DFT results

Ra3La(BO3)3 in R-3, No. 148, temperature: 300 by DFT-r2SCAN → largest principal value of the r2SCAN BTE lattice thermal conductivity tensor at 300 K 1.02 W/mK, isotropic average of the lattice thermal conductivity tensor at 300 K without isotopic disorder (phonon Boltzmann equation, r2SCAN meta-GGA) 0.95 W/mK, four-phonon contribution to the total scattering rate of heat-carrying phonons at 300 K (BTE, r2SCAN) 14.1 %, r2SCAN BTE mean free path Λ_50 at 50% thermal conductivity accumulation at 300 K 14.5 nm, lattice thermal conductivity along the a axis at 300 K from the Boltzmann transport equation with r2SCAN 0.90 W/mK, lattice contribution to the thermal conductivity along b at 300 K (Boltzmann transport, r2SCAN meta-GGA) 0.90 W/mK
Hf(TeO3)2 in P21/c, No. 14, temperature: 300 by r2SCAN+rVV10 → largest principal value of the r2SCAN BTE lattice thermal conductivity tensor at 300 K 1.77 W/mK, isotropic average of the lattice thermal conductivity tensor at 300 K without isotopic disorder (phonon Boltzmann equation, r2SCAN meta-GGA) 1.50 W/mK, four-phonon contribution to the total scattering rate of heat-carrying phonons at 300 K (BTE, r2SCAN) 18.0 %, r2SCAN BTE mean free path Λ_50 at 50% thermal conductivity accumulation at 300 K 9.8 nm, lattice thermal conductivity along the a axis at 300 K from the Boltzmann transport equation with r2SCAN 1.64 W/mK, lattice contribution to the thermal conductivity along b at 300 K (Boltzmann transport, r2SCAN meta-GGA) 1.59 W/mK
InGa3N4 in P63mc, No. 186 by DFT-r2SCAN → largest principal value of the r2SCAN BTE lattice thermal conductivity tensor at 300 K 88.44 W/mK
SiS2 in I-42d, No. 122, temperature: 300 by DFT-r2SCAN → largest principal value of the r2SCAN BTE lattice thermal conductivity tensor at 300 K 6.80 W/mK, isotropic average of the lattice thermal conductivity tensor at 300 K without isotopic disorder (phonon Boltzmann equation, r2SCAN meta-GGA) 3.79 W/mK, four-phonon contribution to the total scattering rate of heat-carrying phonons at 300 K (BTE, r2SCAN) 14.2 %, r2SCAN BTE mean free path Λ_50 at 50% thermal conductivity accumulation at 300 K 31.8 nm, lattice thermal conductivity along the a axis at 300 K from the Boltzmann transport equation with r2SCAN 2.23 W/mK, lattice contribution to the thermal conductivity along b at 300 K (Boltzmann transport, r2SCAN meta-GGA) 2.23 W/mK
AlC2P in I-42d, temperature: 300, grain: 20 by DFT-r2SCAN → largest principal value of the r2SCAN BTE lattice thermal conductivity tensor at 300 K 240.77 W/mK, isotropic average of the lattice thermal conductivity tensor at 300 K without isotopic disorder (phonon Boltzmann equation, r2SCAN meta-GGA) 236.29 W/mK, four-phonon contribution to the total scattering rate of heat-carrying phonons at 300 K (BTE, r2SCAN) 1.4 %, r2SCAN BTE mean free path Λ_50 at 50% thermal conductivity accumulation at 300 K 352.5 nm, lattice thermal conductivity along the a axis at 300 K from the Boltzmann transport equation with r2SCAN 240.77 W/mK, lattice contribution to the thermal conductivity along b at 300 K (Boltzmann transport, r2SCAN meta-GGA) 240.77 W/mK
Be2SiTe4 in I-4, temperature: 300 by r2SCAN+rVV10 → largest principal value of the r2SCAN BTE lattice thermal conductivity tensor at 300 K 12.18 W/mK, isotropic average of the lattice thermal conductivity tensor at 300 K without isotopic disorder (phonon Boltzmann equation, r2SCAN meta-GGA) 12.70 W/mK, four-phonon contribution to the total scattering rate of heat-carrying phonons at 300 K (BTE, r2SCAN) 5.6 %, r2SCAN BTE mean free path Λ_50 at 50% thermal conductivity accumulation at 300 K 70.8 nm, lattice thermal conductivity along the a axis at 300 K from the Boltzmann transport equation with r2SCAN 12.18 W/mK, lattice contribution to the thermal conductivity along b at 300 K (Boltzmann transport, r2SCAN meta-GGA) 12.18 W/mK
BeGaBO4 in I212121, No. 24 by DFT-r2SCAN → largest principal value of the r2SCAN BTE lattice thermal conductivity tensor at 300 K 34.46 W/mK, phonon thermal conductivity divided by linear expansion coefficient at 300 K from r2SCAN 9.85 MW/m
Zn2Sn3O8 in C2/m, No. 12 by DFT-r2SCAN → largest principal value of the r2SCAN BTE lattice thermal conductivity tensor at 300 K 24.01 W/mK, phonon thermal conductivity divided by linear expansion coefficient at 300 K from r2SCAN 3.39 MW/m
BeSiP2 in Pca21, No. 29, temperature: 300 by DFT-r2SCAN → largest principal value of the r2SCAN BTE lattice thermal conductivity tensor at 300 K 99.84 W/mK, isotropic average of the lattice thermal conductivity tensor at 300 K without isotopic disorder (phonon Boltzmann equation, r2SCAN meta-GGA) 93.78 W/mK, four-phonon contribution to the total scattering rate of heat-carrying phonons at 300 K (BTE, r2SCAN) 4.3 %, r2SCAN BTE mean free path Λ_50 at 50% thermal conductivity accumulation at 300 K 570.4 nm, lattice thermal conductivity along the a axis at 300 K from the Boltzmann transport equation with r2SCAN 99.84 W/mK, lattice contribution to the thermal conductivity along b at 300 K (Boltzmann transport, r2SCAN meta-GGA) 93.86 W/mK
Zr4O5N2 in I4cm, No. 108 by DFT-r2SCAN → largest principal value of the r2SCAN BTE lattice thermal conductivity tensor at 300 K 6.96 W/mK
cubic ZnTe by r2SCAN+rVV10 → largest principal value of the r2SCAN BTE lattice thermal conductivity tensor at 300 K 20.38 W/mK
MgAu2HfS4 in P2/m, No. 10, temperature: 300 by DFT-r2SCAN → largest principal value of the r2SCAN BTE lattice thermal conductivity tensor at 300 K 5.11 W/mK, isotropic average of the lattice thermal conductivity tensor at 300 K without isotopic disorder (phonon Boltzmann equation, r2SCAN meta-GGA) 3.52 W/mK, four-phonon contribution to the total scattering rate of heat-carrying phonons at 300 K (BTE, r2SCAN) 12.2 %, r2SCAN BTE mean free path Λ_50 at 50% thermal conductivity accumulation at 300 K 20.9 nm, lattice thermal conductivity along the a axis at 300 K from the Boltzmann transport equation with r2SCAN 2.21 W/mK, lattice contribution to the thermal conductivity along b at 300 K (Boltzmann transport, r2SCAN meta-GGA) 3.22 W/mK
Mg5Sn3(CN2)2N6 in R-3m, temperature: 300 by DFT-r2SCAN → largest principal value of the r2SCAN BTE lattice thermal conductivity tensor at 300 K 14.74 W/mK, isotropic average of the lattice thermal conductivity tensor at 300 K without isotopic disorder (phonon Boltzmann equation, r2SCAN meta-GGA) 12.23 W/mK, four-phonon contribution to the total scattering rate of heat-carrying phonons at 300 K (BTE, r2SCAN) 9.2 %, r2SCAN BTE mean free path Λ_50 at 50% thermal conductivity accumulation at 300 K 21.3 nm, lattice thermal conductivity along the a axis at 300 K from the Boltzmann transport equation with r2SCAN 14.74 W/mK, lattice contribution to the thermal conductivity along b at 300 K (Boltzmann transport, r2SCAN meta-GGA) 14.74 W/mK
In2Ga3O6N in P3m1, No. 156 by DFT-r2SCAN → largest principal value of the r2SCAN BTE lattice thermal conductivity tensor at 300 K 22.05 W/mK
K4Sn2Sb2BrCl in R3m, No. 160, temperature: 300 by r2SCAN+rVV10 → largest principal value of the r2SCAN BTE lattice thermal conductivity tensor at 300 K 1.61 W/mK, isotropic average of the lattice thermal conductivity tensor at 300 K without isotopic disorder (phonon Boltzmann equation, r2SCAN meta-GGA) 1.37 W/mK, four-phonon contribution to the total scattering rate of heat-carrying phonons at 300 K (BTE, r2SCAN) 12.0 %, r2SCAN BTE mean free path Λ_50 at 50% thermal conductivity accumulation at 300 K 15.6 nm, lattice thermal conductivity along the a axis at 300 K from the Boltzmann transport equation with r2SCAN 1.61 W/mK, lattice contribution to the thermal conductivity along b at 300 K (Boltzmann transport, r2SCAN meta-GGA) 1.61 W/mK
Zn3BeS4 in R3m by DFT-r2SCAN → largest principal value of the r2SCAN BTE lattice thermal conductivity tensor at 300 K 19.30 W/mK, lattice thermal conductivity enhancement on isotopic purification at 300 K (r2SCAN) 7.0 %